DFT results

Formula & System & Theory & Remark & ε(+2/+1) − E$_{VBM}$, a-In$_{2}$O$_{3}$ [eV] & ε(+2/0) − E$_{VBM}$, a-In$_{2}$O$_{3}$ [eV] \\
\hline
an O vacancy near the interface of amorphous HfO2 on amorphous In2O3 & 6.5 Å into the amorphous In2O3 from interface 1 & HSE06 hybrid DFT & one site in one model; one charge is only metastable; the glass itself may hold the carrier; a lower structure may be missing; this method missed its lab check & 2.52 & 2.49 \\